Simulation summary

Formula & Space group & Theory & Result \\
\hline
CaPbTl₂ & #99 & r²SCAN & spectral width of the hyperbolic region 0.00 eV; C* 4; lightness L* 92; red–green coordinate a* 0.00; CIE b* 4; smallest principal value of ħω_p 5.75 eV \\
FeLiP & #129 & r2SCAN+rVV10 & spectral width of the hyperbolic region 0.00 eV; C* 1; lightness L* 73; red–green coordinate a* -1; CIE b* 0.00; planar-surface α_s 56 % \\
PtRu₂Ta₃ & #51 & r²SCAN & spectral width of the hyperbolic region 0.00 eV; C* 2; lightness L* 79; red–green coordinate a* 1; CIE b* 2; smallest principal value of ħω_p 3.71 eV \\
SrPdN & P42/mmc & r²SCAN & spectral width of the hyperbolic region 0.96 eV; C* 12; lightness L* 56; red–green coordinate a* 12; CIE b* 2; smallest principal value of ħω_p 0.56 eV \\
GaLiMg & #164 & r²SCAN & spectral width of the hyperbolic region 0.00 eV; C* 2; lightness L* 89; red–green coordinate a* -2; CIE b* 0.00; smallest principal value of ħω_p 4.85 eV \\
BIn₂Pd₆ & #225 & r²SCAN & spectral width of the hyperbolic region 0.00 eV; C* 9; lightness L* 84; red–green coordinate a* 0.00; CIE b* 9; smallest principal value of ħω_p 4.29 eV \\
BaIn₂ & #74 & r²SCAN & spectral width of the hyperbolic region 0.00 eV; C* 2; lightness L* 82; red–green coordinate a* 0.00; CIE b* -2; smallest principal value of ħω_p 1.79 eV \\
BaPbSn₂ & #166 & r²SCAN & spectral width of the hyperbolic region 0.00 eV; C* 3; lightness L* 82; red–green coordinate a* 1; CIE b* 3; smallest principal value of ħω_p 2.90 eV \\
RhNb3Se6 & P6322 & r²SCAN & spectral width of the hyperbolic region 0.00 eV; C* 1; lightness L* 69; red–green coordinate a* 0.00; CIE b* 0.00; smallest principal value of ħω_p 1.26 eV \\
C₂Sc₃Ta & #166 & r²SCAN & spectral width of the hyperbolic region 0.00 eV; C* 4; lightness L* 72; red–green coordinate a* 4; CIE b* 2; smallest principal value of ħω_p 1.65 eV \\
In3SiTe2 & P-3m1 & r²SCAN & spectral width of the hyperbolic region 0.00 eV; C* 4; lightness L* 81; red–green coordinate a* -2; CIE b* -3; smallest principal value of ħω_p 4.83 eV \\
rock-salt NbC & Fm-3m & r²SCAN & spectral width of the hyperbolic region 0.00 eV; C* 10; lightness L* 71; red–green coordinate a* 1; CIE b* 10; smallest principal value of ħω_p 7.66 eV \\